With transition-state theory on rev-vdW-DF2//r2SCAN+rVV10 (no better than guessing on published processes), we obtain for the initial uptake of GeCl4 with no inhibitor on Cl-terminated Si(100)-(2×1) (one Cl per dimer atom) vs. a-SiO$_{2}$ (4.1 OH/nm²) (precursor at 10 Pa) (remark: this method missed its lab check on sticking probabilities; first steps on ideal surfaces, not a film's selectivity; one patch of a glass that a learned potential made; the limits are for a further step that takes 1 s or no time; the reference surface relaxed to a lower form; the slab has a lower form; this approach missed its lab check on selectivity; uptake on Cl-terminated Si may be too high; uptake on SiO2 may be too high) a lower limit of log10 of the uptake rate on Cl-terminated Si over that on SiO2 (400 °C) of -18.0, a lower limit of log10 of the uptake rate on Cl-terminated Si over that on SiO2 (500 °C) of -17.3, a lower limit of log10 of the uptake rate on Cl-terminated Si over that on SiO2 (600 °C) of -16.7, a upper limit of log10 of the uptake rate on Cl-terminated Si over that on SiO2 (400 °C) of -8.6, a upper limit of log10 of the uptake rate on Cl-terminated Si over that on SiO2 (500 °C) of -7.4 and a upper limit of log10 of the uptake rate on Cl-terminated Si over that on SiO2 (600 °C) of -6.5.
Calculations on the O vacancy adjacent to the O vacancy (VO–VO) in monoclinic ordered Hf$_{0.5}$Zr$_{0.5}$O$_{2}$ (Pc) (an ordered alloy, in its lowest form at each charge) with DFT-HSE06 (remark: not checked against measurements) yield a relaxation volume (charge 0) of -3.9 Å³, a slope of the formation energy with tensile biaxial strain in the (001) plane (charge 0) of 19 meV/% and a slope of the formation energy with tensile strain under uniaxial stress along [100] (charge 0) of 14 meV/%.
With r2SCAN+rVV10, we obtain for the reaction SiH2CH3* → SiH* + CH4(g) (elimination from an adsorbed fragment; the group's CH3 leaves with one of its own H atoms) at the two atoms of one dimer (Si-SiH2CH3 and Si-H) on otherwise H-covered Si(001)-2×1 (2.36 nm² cell) a zero-point correction to the activation barrier of -0.07 eV and a zero-point correction to the reaction energy (to the separated products) of -0.03 eV.
With r2SCAN-D4//ωB97X-D3(BJ), we obtain for the homogeneous gas-phase protolytic reaction between MoO$_{2}$Cl$_{2}$ and H$_{2}$O$_{2}$ producing MoO$_{2}$(OOH)Cl and HCl (remark: the same calculation in ωB97M-V missed its lab check on transition metals' reaction enthalpies) a reaction enthalpy at 298 K of 4.0 kJ/mol.
Calculations on the reaction SiH2Cl2(g) → SiHCl2* + H* (dissociative adsorption) at the two atoms of one dimer (bare Si and bare Si) on clean Si(001)-(2×1) with one subsurface P atom just below the reaction site (2.36 nm² cell) with transition-state theory on HSE06-D3(BJ)//r2SCAN+rVV10 (remark: r2SCAN+rVV10 missed its lab check on barriers; its electronic state is in doubt) yield a log10 of the rate of crossing the barrier in s⁻¹ (from the gas at 1 Torr, per free site, 400 °C) of 3.5, a log10 of the rate of crossing the barrier in s⁻¹ (from the gas at 1 Torr, per free site, 600 °C) of 3.0, a log10 of the rate of crossing the barrier in s⁻¹ (from the gas at 1 Torr, per free site, 800 °C) of 2.7, a log10 of the rate of crossing the barrier in s⁻¹ (from the gas at 1 Torr, per free site, 1000 °C) of 2.6, a log10 of the rate constant of crossing the barrier in s⁻¹ (from the adsorbed state, 400 °C) of 10.5 and a log10 of the rate constant of crossing the barrier in s⁻¹ (from the adsorbed state, 600 °C) of 10.9.
Calculations on hexafluorobutadiene adsorbed on α-cristobalite SiO2(101) with 2.4 OSiMe3 and 2.4 OH per nm² (coverage 0.61 per nm², intact) with r2SCAN+rVV10 (remark: one of several forms of this termination; at best metastable, as a reacted form is lower in r2SCAN+rVV10) yield a deformation energy of the surface of 0.03 eV, a deformation energy of the adsorbate of 0.00 eV, an interaction energy of the deformed adsorbate and surface of -0.55 eV and a nonlocal dispersion term of the adsorption energy of -0.38 eV.
Calculations on the reaction Hf(OiPr)4 → C12H27HfO4* + H* (by C-H scission; Hf(OiPr)4 = tetraisopropoxohafnium) at a full inhibitor layer of butanethiol (bound by BuSH → C4H9* + S* + ½ H2; 2.7 per nm²) on bare W(110) slab (1.48 nm² cell) with r2SCAN+rVV10 (remark: not checked against measurements; an unconfirmed saddle) yield a transition-state energy (relative to the separated reactants) of 0.46 eV, an activation barrier (from the adsorbed state) of 1.45 eV and a shift of the transition-state energy by the inhibitor (inhibited less uninhibited surface, each at its best site) of 3.81 eV.
Calculations on an O atom (neighbours Ga at 1.84 Å (which has 4 O), Zn at 1.89 Å (4 O), Zn at 1.95 Å (4 O)) in low-density a-InGaZnO$_{4}$ model with ρ = 5.53 g·cm⁻³ (defect-free, quenched sample 8) with r2SCAN ΔSCF (remark: not checked against measurements; a learned potential made the glass) yield a core-level O 1s binding-energy shift (relative to its element's mean in the defect-free film) of 0.04 eV.